First-principles data

- monoclinic Mg5SrSe5S (Cm): SCAN+rVV10 (remark: doubtful: it includes the strain energy of another functional's geometry) SrMg5Se6–SrMg5S6 mixing energy (C2/m endmembers as reference) 6.670 meV per atom